Computed values

trigonal BeZn2Se2Te (P3m1, trigonal), +2.25% biaxial strain in the (10-10) plane by PBEsol => electron effective mass m* 0.11 m0
HfGeO4 (Cm) by LAK => electron effective mass m* 0.49 m0
monoclinic C3H8ClNO4 (P2_1/c, monoclinic), at 4 GPa by PBEsol+D3(BJ) => electron effective mass m* 1.31 m0
triclinic C12H4F4Cl2Se2 (P-1, triclinic), -1% uniaxial strain along [010] by HSE06+D3 (remark: doubtful) => electron effective mass m* 2.95 m0
orthorhombic K2PdH3Cl (Amm2, orthorhombic) by PBEsol (remark: doubtful) => electron effective mass m* 0.50 m0
orthorhombic ClF5 (Cmc2_1, orthorhombic) by OFR2 => electron effective mass m* 5.64 m0
cubic Li6PO5I (F-43m, cubic) by BEEF-vdW => electron effective mass m* 0.53 m0
orthorhombic TiSn3O8 (Immm, orthorhombic), -2% biaxial strain in the (001) plane by PBEsol => electron effective mass m* 1.11 m0